First-principles data

DFT-HSE06 run on C15 Laves phase TaV2, Au incorporated on the vanadium sublattice (Au_V), substitution level 1/16 (remark: doubtful: it includes the strain energy of another functional's geometry) finished: substitution energy = -1.17 eV
DFT-PBEsol run on AuAlGeSe4 (C2) finished: hole mass (harmonic mean over directions) = 0.218 m_e
DFT-r2SCAN run on Ti4MoCo3 (P4/mmm), (110) surface, 6.4 Å film finished: mean distance to the nearest neighbour = 2.496 Å, distance between the film's outermost nuclei = 4.560 Å, shortest distance between two atoms = 2.367 Å
DFT-r2SCAN run on Ba3Ag7In2 (R-3m) finished: bulk modulus = 39 GPa
rVV10 run on GeBi2Te4 (R-3m) finished: calculated widest gap near the Fermi level = 0.498 eV, calculated gap between filled and empty levels = 0.498 eV; vs lab value: band gap 0.19 eV (trigonal)
DFT-PBEsol run on gamma-CuTi-type TiAg, In incorporated on the Ag sublattice (In_Ag), substitution level 1/16 finished: substitution energy = -0.21 eV
DFT-PBEsol run on LaCoC (010) surface (P21/c), 12.5 Å thick finished: surface energy = 1.63 J/m2
BEEF-vdW run on Sn3Ge8Si3 (Cm), Ga incorporated on the Ge sublattice (Ga_Ge) (site 5 of 8), substitution level 1/16 (remark: doubtful: it includes the strain energy of another functional's geometry) finished: substitution energy = -0.08 eV
MACE-MPA-0 (machine-learned potential) run on IrPtNi2Al4 (I4mm) finished: elastic constant C44 = 95.65 GPa, Poisson's ratio (Hill average) = 0.379, longitudinal speed of sound in a polycrystal = 5.170 km/s, transverse speed of sound in a polycrystal = 2.281 km/s, elastic Debye temperature = 323.7 K
DFT-PBEsol run on Ru4RhNi (P3m1) finished: density of states within about 0.2 eV of the Fermi level = 1.023 states/eV per atom, shear modulus (Hill average) = 160.7 GPa, Young's modulus (Hill average) = 411.8 GPa, elastic constant C11 = 560.5 GPa, elastic constant C12 = 197.3 GPa, elastic constant C13 = 185.5 GPa
DFT-r2SCAN run on VGa2Al8 (001) surface (P-1), 6.9 Å thick finished: work function = 4.53 eV
DFT-r2SCAN run on SiO2 (I-42d), Bi incorporated on the Si sublattice (Bi_Si), substitution level 1/16 finished: net spin moment of the cell = 1 μB, largest spin moment on one atom = 0.171 μB